Calculated properties

| formula | space group | theory | result |
|---|---|---|---|
| Al2ZnPd8 | Immm | r2SCAN meta-GGA | Pd 4d electron count per atom (filled states) 9.4; occupied Pd 4d band center relative to the Fermi level -2.71 eV; Zn 3d electron count per atom (filled states) 10; occupied Zn 3d band center relative to the Fermi level -7.01 eV; Al 3p electron count per atom (filled states) 2.0; occupied Al 3p band center relative to the Fermi level -3.65 eV |
| Mo3Y2Ge4 | Pnma | r2SCAN meta-GGA | Ge 4p electron count per atom (filled states) 2.8; occupied Ge 4p band center relative to the Fermi level -3.52 eV |